[r²SCAN] La2CoNi (Amm2): largest atomic moment = 1.50 μB, magnetisation = 0.00 T, size of the spin polarisation at Fermi level = 0.00 %, lead of parallel spins over the best other order = -16 meV per magnetic atom
[GGA-PBEsol] Co4Ni15OsPt20 (I4/m, tetragonal): largest atomic moment = 1.85 μB, magnetisation = 0.52 T, size of the spin polarisation at Fermi level = 55 %, lead of parallel spins over the best other order = 21 meV per magnetic atom
[r2SCAN+U+rVV10] TlNi2GeO3(AsO4) (P31c): largest atomic moment = 1.71 μB, magnetisation = 0.00 T, lead of parallel spins over the best other order = -6 meV per magnetic atom
[r²SCAN] Ti3RuO8 (Pmmm, orthorhombic): largest atomic moment = 1.07 μB, magnetisation = 0.00 T, lead of parallel spins over the best other order = -46 meV per magnetic atom
[r²SCAN] Li2Mn2Al3 (I4/mmm, tetragonal): largest atomic moment = 3.20 μB, magnetisation = 0.00 T, size of the spin polarisation at Fermi level = 0.00 %, lead of parallel spins over the best other order = -33 meV per magnetic atom
[r²SCAN] Tc3Co (Pmmn, orthorhombic) (remark: the magnetic order is undecided): largest atomic moment = 1.63 μB, magnetisation = 0.31 T, size of the spin polarisation at Fermi level = 20 %, lead of parallel spins over the best other order = 1 meV per magnetic atom
[HSE] BaNi4O8 (R-3m, rhombohedral): largest atomic moment = 1.70 μB, magnetisation = 0.00 T, lead of parallel spins over the best other order = -3 meV per magnetic atom
[r²SCAN] Ti7C6 (R-3m) (remark: the magnetic order is undecided): largest atomic moment = 0.25 μB, magnetisation = 0.09 T, size of the spin polarisation at Fermi level = 2 %, lead of parallel spins over the best other order = 0.0 meV per magnetic atom
[HSE] Ac2FeAlO6 (Fm-3m, cubic): largest atomic moment = 4.02 μB, magnetisation = 0.00 T, lead of parallel spins over the best other order = -13 meV per magnetic atom
[r2SCAN+U] manganese metasilicate clinopyroxene: largest atomic moment = 4.23 μB, magnetisation = 0.00 T, lead of parallel spins over the best other order = -15 meV per magnetic atom
[r²SCAN] GdScS3 (Pnma, orthorhombic): largest atomic moment = 6.98 μB, magnetisation = 0.00 T, lead of parallel spins over the best other order = -2 meV per magnetic atom
[r²SCAN] Co2Pt5Cu (I4/mmm, tetragonal): largest atomic moment = 2.23 μB, magnetisation = 0.58 T, size of the spin polarisation at Fermi level = 42 %, lead of parallel spins over the best other order = 4 meV per magnetic atom